When Ag2N2C2SO (Pm) is calculated with r2SCAN+D3(BJ) (remark: doubtful: two programs disagree under rev-vdW-DF2), the lattice constant b is 6.358 Å.
When CuAs3O8 (C2/m) is calculated with DFT (PBEsol) (remark: doubtful), the lattice constant b is 5.300 Å and the lattice constant c is 7.393 Å.
We ran HSE06 hybrid DFT on Rb substituting for K in KHO (P21/c) (1 in 24) and found that its lattice constant b is 3.974 Å and its mean distance from the doped site to its 9 nearest neighbours is 2.845 Å.
We ran DFT (PBEsol) on a substitutional Hg impurity at the Ag site (HgAg) (site 1 of 2) in Ag3F8 (P2_1/c) (16.7% Hg substitution) and found that its lattice constant b is 11.27 Å and its mean distance from the doped site to its 4 nearest neighbours is 2.282 Å.